Q: What does r2SCAN+SOC give for the orthorhombic ZrCoSi (001) surface (Pnma) (17.6-Å-thick slab)?
A: The calculated band gap is 0.00 eV.

Q: What does rVV10 give for As substituting for Te (site 2 of 4) in Hf4ZrSe6Te4 (P3m1) (1 in 12)?
A: The substitution energy is 0.91 eV.